When an In atom (neighbours O at 2.15, 2.18, 2.20, 2.23 and 2.33 Å; H at 1.84 Å; nearest metal In at 3.15 Å; 1.84 Å from the defect) at interstitial H (charge -1; as H on metal; nearest metals In at 1.8 Å, In at 2.3 Å, Ga at 3.2 Å, Zn at 3.5 Å and Ga at 3.5 Å) in amorphous InGaZnO4 of low density (5.53 g/cm³) is calculated with LAK ΔSCF on r2SCAN geometries (remark: not checked against measurements; a learned potential made the glass; usually not the lowest form at this charge; without the cell's charged background, about 0.2 eV higher per unit of positive charge), the core-level In 3d binding-energy shift (relative to its element's mean in the defect-free film) is -0.28 eV.
We ran r2SCAN ΔSCF on a silicon–oxygen defect pair (Si_In–O_i) in bixbyite indium(III) oxide (charge +1, on the In site with 6 O at 2.13 to 2.23 Å, atom: In with 6 O at 2.11 to 2.51 Å, 3.2 Å from the defect) (remark: such values missed their lab check, which had only other elements) and found that its core-level In 3d binding-energy shift (relative to the same site in the perfect crystal) is 0.47 eV, its core-level In 3d binding-energy shift (relative to the mean over In's sites in the perfect crystal) is 0.49 eV, its initial-state part of the In 3d shift (relative to the same site in the perfect crystal) is 0.49 eV and its final-state (screening) part of the In 3d shift (relative to the same site in the perfect crystal) is -0.02 eV.
When an In atom (neighbours O at 2.10, 2.14, 2.14 and 2.21 Å; H at 1.80 Å; nearest metal In at 3.32 Å; 1.8 Å from the defect) at an O vacancy holding one H (charge -1; as H on metal; the missing O was bonded to 4 In; nearest metals In at 1.7 Å, In at 1.9 Å, In at 2.2 Å, In at 3.1 Å and In at 3.7 Å) in amorphous In-Ga-Zn oxide (In:Ga:Zn = 10:1:1) is calculated with HSE06 ΔSCF on r2SCAN geometries (remark: not checked against measurements; a learned potential made the glass; it may ionize in a larger cell; metals trap two of the electrons, and in HSE06 such forms are almost never as stable as charge +1; without the cell's charged background, about 0.2 eV higher per unit of positive charge), the core-level In 3d binding-energy shift (relative to its element's mean in the defect-free film) is 0.17 eV.
We ran HSE06 ΔSCF on r2SCAN geometries on an In atom (with a share of the trapped electrons; neighbours O at 2.16, 2.17 and 2.38 Å; nearest metal Zn at 2.71 Å; 5.19 Å from the defect) at interstitial H (charge -1; as a hydroxyl; nearest metals In at 2.5 Å, In at 2.7 Å, Zn at 2.8 Å, Zn at 2.8 Å and In at 2.9 Å) in a-In–Ga–Zn–O with cation ratio In:Ga:Zn = 2:1:1 (remark: not checked against measurements; a learned potential made the glass; the structure isn't a minimum in HSE06; metals trap two of the electrons, and in HSE06 such forms are almost never as stable as charge +1; includes a lasting rearrangement of the glass; without the cell's charged background, about 0.2 eV higher per unit of positive charge) and found that its core-level In 3d binding-energy shift (relative to its element's mean in the defect-free film) is -0.37 eV.
We ran r2SCAN ΔSCF on an In atom (with a share of the trapped electrons; neighbours O at 2.12, 2.27, 2.29, 2.34 and 2.36 Å; nearest metal Zn at 2.84 Å; 2.01 Å from the defect) at an O vacancy (charge 0; the missing O was bonded to 3 In; nearest metals In at 2.0 Å, Zn at 2.2 Å, In at 2.4 Å, In at 2.5 Å and In at 2.9 Å) in a-In–Ga–Zn–O with cation ratio In:Ga:Zn = 5:1:3 (remark: not checked against measurements; a learned potential made the glass; the structure isn't a minimum in HSE06; it may ionize in a larger cell) and found that its core-level In 3d binding-energy shift (relative to its element's mean in the defect-free film) is -0.69 eV.
When an In atom (with a share of the trapped electrons; neighbours O at 2.14, 2.18 and 2.28 Å; nearest metal Zn at 2.88 Å; 1.65 Å from the defect) at an O vacancy (charge 0; the missing O was bonded to 1 In and 3 Zn; nearest metals In at 1.7 Å, Zn at 2.0 Å, Zn at 2.3 Å, Zn at 2.5 Å and Zn at 3.4 Å) in a-In–Ga–Zn–O with cation ratio In:Ga:Zn = 3:1:2 is calculated with r2SCAN ΔSCF (remark: not checked against measurements; a learned potential made the glass; it may ionize in a larger cell), the core-level In 3d binding-energy shift (relative to its element's mean in the defect-free film) is -0.55 eV.
When a metal with a share of the trapped electrons at an O vacancy holding one H (charge -1; with two electrons trapped on metals) in amorphous In-Zn oxide (In:Zn = 2:1) is calculated with LAK ΔSCF on r2SCAN geometries (remark: not checked against measurements; a learned potential made the glass; without the cell's charged background, about 0.2 eV higher per unit of positive charge; most sites may ionize in a larger cell; some sites aren't minima in HSE06; most sites include a lasting rearrangement of the glass; most sites are probably less stable than at charge +1), the core-level In 3d binding-energy shift (relative to its element's mean in the defect-free film, mean over 4 sites where that is In) is -0.35 eV, the core-level In 3d binding-energy shift (relative to its element's mean in the defect-free film, lowest of 4 sites where that is In) is -0.48 eV and the core-level In 3d binding-energy shift (relative to its element's mean in the defect-free film, highest of 4 sites where that is In) is -0.21 eV.
We ran LAK ΔSCF on r2SCAN geometries on an In atom (neighbours O at 2.01, 2.08 and 2.08 Å; H at 1.83 Å; nearest metal Ga at 3.17 Å; 1.83 Å from the defect) at an O vacancy holding one H (charge -1; as H on metal; the missing O was bonded to 2 In and 2 Zn; nearest metals In at 2.1 Å, Zn at 2.2 Å, Zn at 2.3 Å, In at 2.4 Å and In at 2.8 Å) in a-In–Ga–Zn–O with cation ratio In:Ga:Zn = 4:2:3 (remark: not checked against measurements; a learned potential made the glass; it may ionize in a larger cell; metals trap two of the electrons, and in HSE06 such forms are almost never as stable as charge +1; without the cell's charged background, about 0.2 eV higher per unit of positive charge) and found that its core-level In 3d binding-energy shift (relative to its element's mean in the defect-free film) is 0.51 eV.
When an In atom (with a share of the trapped electrons; neighbours O at 2.22, 2.23 and 2.26 Å; nearest metal Ga at 2.85 Å; 4.18 Å from the defect) at interstitial H (charge -1; as a hydroxyl; nearest metals Ga at 2.5 Å, In at 2.7 Å, Ga at 3.2 Å, In at 3.2 Å and Ga at 3.5 Å) in a-In–Ga–Zn–O with cation ratio In:Ga:Zn = 2:2:1 is calculated with HSE06 ΔSCF on r2SCAN geometries (remark: not checked against measurements; a learned potential made the glass; it may ionize in a larger cell; metals trap two of the electrons, and in HSE06 such forms are almost never as stable as charge +1; includes a lasting rearrangement of the glass; without the cell's charged background, about 0.2 eV higher per unit of positive charge), the core-level In 3d binding-energy shift (relative to its element's mean in the defect-free film) is -0.70 eV.
When an In atom (neighbours O at 2.07, 2.10, 2.14, 2.22 and 2.29 Å; nearest metal Ga at 3.03 Å) in amorphous ternary oxide containing indium and gallium in a mole ratio of 3 to 1 (no defects, quench #2) is calculated with HSE06 ΔSCF on r2SCAN geometries (remark: not checked against measurements; a learned potential made the glass), the core-level In 3d binding-energy shift (relative to its element's mean in the defect-free film) is -0.12 eV.
We ran r2SCAN ΔSCF on the metal atom (of those within 4 Å) whose 1s level changes most at an O vacancy (charge +2) in amorphous ternary oxide containing indium and zinc in a mole ratio of 1 to 1 (remark: not checked against measurements; a learned potential made the glass; without the cell's charged background, about 0.2 eV higher per unit of positive charge; some sites aren't minima in HSE06; some sites include a lasting rearrangement of the glass) and found that its core-level In 3d binding-energy shift (relative to its element's mean in the defect-free film, mean over 7 sites where that is In) is 0.11 eV, its core-level In 3d binding-energy shift (relative to its element's mean in the defect-free film, lowest of 7 sites where that is In) is -0.28 eV and its core-level In 3d binding-energy shift (relative to its element's mean in the defect-free film, highest of 7 sites where that is In) is 0.37 eV.